According to LAK on r2SCAN geometries, a Zn atom (bonded to 5 O; 3.04 Å from the defect) at interstitial H (charge -1; as H on metal; nearest metals Ga at 1.6 Å, Zn at 1.7 Å, In at 2.9 Å, Zn at 3.0 Å and Zn at 3.5 Å) in InGaZnO4 with an amorphous structure (remark: such values missed their lab check; a learned potential made the glass; usually not the lowest form at this charge; includes a lasting rearrangement of the glass) has a ⁶⁷Zn quadrupolar coupling constant C_Q of 20.5 MHz.
According to ωB97M-V//ωB97X-D3(BJ), the gas-phase DI channel e⁻ + B(O)H → 2e⁻ + BH⁺ + O (remark: not checked against measurements) has a thermochemical reaction threshold ΔE(0 K) of 19.31 eV.
According to transition-state theory on rev-vdW-DF2//r2SCAN+rVV10, the etch step (*Si)(*SiH)SiF2 + HF(g) + HF(g) → (*SiH)SiF3 + *SiH + HF(g) (HF breaking the Si-Si back bond, with a second HF as the proton's relay; once the site has reacted with 1 HF) on Si(110):H (1 H per top Si) (1.25 nm² surface cell) (remark: r2SCAN+rVV10 missed its lab check on barriers; a higher saddle may lie on the way) has a log10 of the rate constant in s⁻¹ for reaction from the adsorbed state at 25 °C of -8.7, a log10 of the rate constant in s⁻¹ for reaction from the adsorbed state at 250 °C of 0.3 and a log10 of the rate constant in s⁻¹ for reaction from the adsorbed state at 600 °C of 5.1.
According to HSE06 ΔSCF on r2SCAN+rVV10 geometries, an O atom (in O2; bonded to O, and to Si of the surface) of reacted O2 (turned into CH3O2 (with CH3 from the slab, on Si)) on α-cristobalite SiO2(101) slab with 4.9 Si-bound CH3 per nm² of surface (surface coverage 0.61 nm⁻²) (remark: its lab check passed, but had no case like this; other products may be lower) has an O 1s core-electron binding energy (CEBE) from the adsorbate-free substrate's vacuum level on a scale anchored to one measured line of 538.01 eV and a XPS chemical shift of O 1s from the substrate component of 1.26 eV.
According to r²SCAN, an extra Li atom in amorphous Sc2O3 (charge +1, mean over cells) (remark: a learned potential made the glass) has a Bader charge of Li at the transition state of migration of 0.88 e, a total magnetisation at the diffusion saddle point of 0 μB, a nearest-neighbor distance of Li at the transition state of migration of 1.77 Å and a network deformation energy of the glass in the activated state of the diffusion hop of 1.31 eV.
According to GGA-PBEsol, W [Im-3m] (in biaxial tension in (111), equal strains in the plane, free along its normal) has a true stress averaged over the two in-plane directions at ε_biax = 0.8% of 4.30 GPa, a true stress averaged over the two in-plane directions at ε_biax = 2% of 10.6 GPa, a true stress averaged over the two in-plane directions at ε_biax = 4% of 20.2 GPa, a true stress averaged over the two in-plane directions at ε_biax = 6% of 28.6 GPa, a true stress averaged over the two in-plane directions at ε_biax = 8% of 35.7 GPa and a true stress averaged over the two in-plane directions at ε_biax = 10% of 41.5 GPa.
According to r2SCAN ΔSCF on r2SCAN+rVV10 geometries, a Ru atom (in C8H10O2Ru; bonded to 6 C, and to 3 Mo of the surface) of the adsorbed product of the step Ru(dmbd)(CO)3 → Ru(dmbd)(CO)2* + CO* (dmbd = 2,3-dimethylbutadiene) on bare Mo(110) surface (surface coverage 0.89 nm⁻²) (remark: its lab check passed, but had no case like this; its calibration, in a metal, may not carry over; the product may have lower forms; less sure for a transition metal in a compound) has a binding energy of the Ru 3d5/2 photoemission line (zero at the Fermi level, calibrated using one measured line) of 280.27 eV.
At the B3LYP-D4/C-PCM level, Ge-O bond breaking by HCl(aq) in GeO2 modeled as a GeCl2(OH)-OGeH3 cluster (3 additional explicit water molecules, 1 M preassociated etchant, associative pathway) (remark: this method missed its lab check) shows an increase in Gibbs energy at 25 °C across the pair of points setting the barrier in ωB97M-V of 38.7 kJ/mol.